- YUO<sub>4</sub> [I4<sub>1</sub>/amd, #141]: DFT-r2SCAN site magnetic moment (max.) 0.95 μB, magnetisation μ<sub>0M</sub> 0.15 T, magnetic energy difference ΔE = E<sub>other</sub> − E<sub>FM</sub> (lowest-energy other order) 5 meV per magnetic atom
- Zn<sub>30</sub>GeTe<sub>24</sub>S<sub>5</sub> [C2, #5]: HSEsol (remark: the magnetic order is undecided) site magnetic moment (max.) 0.33 μB, magnetisation μ<sub>0M</sub> 0.01 T
- Cs2NiAlMo4O16 [P-1]: r²SCAN+U site magnetic moment (max.) 1.00 μB, magnetisation μ<sub>0M</sub> 0.00 T, magnetic energy difference ΔE = E<sub>other</sub> − E<sub>FM</sub> (lowest-energy other order) -2 meV per magnetic atom
- CuCrO<sub>4</sub> [P-1, #2]: r²SCAN+U+rVV10 site magnetic moment (max.) 0.70 μB, magnetisation μ<sub>0M</sub> 0.00 T, magnetic energy difference ΔE = E<sub>other</sub> − E<sub>FM</sub> (lowest-energy other order) -9 meV per magnetic atom
- Y7TiIr16O48 [P31m]: DFT-r2SCAN (remark: the magnetic order is undecided) site magnetic moment (max.) 0.64 μB, magnetisation μ<sub>0M</sub> 0.00 T, absolute spin polarisation at the Fermi level 0.00 %, magnetic energy difference ΔE = E<sub>other</sub> − E<sub>FM</sub> (lowest-energy other order) -4 meV per magnetic atom
- NiVTcO7 [P213]: r²SCAN+U+rVV10 site magnetic moment (max.) 1.66 μB, magnetisation μ<sub>0M</sub> 0.00 T, magnetic energy difference ΔE = E<sub>other</sub> − E<sub>FM</sub> (lowest-energy other order) -4 meV per magnetic atom
- Sc<sub>6</sub>N [P-31m, #162]: DFT-r2SCAN site magnetic moment (max.) 0.25 μB, magnetisation μ<sub>0M</sub> 0.00 T, absolute spin polarisation at the Fermi level 0.00 %, magnetic energy difference ΔE = E<sub>other</sub> − E<sub>FM</sub> (lowest-energy other order) -5.8 meV per magnetic atom
- KGa<sub>2</sub>Mo<sub>6</sub>N<sub>9</sub> [P-6, #174]: DFT-r2SCAN (remark: the magnetic order is undecided) site magnetic moment (max.) 0.15 μB, magnetisation μ<sub>0M</sub> 0.08 T, absolute spin polarisation at the Fermi level 41 %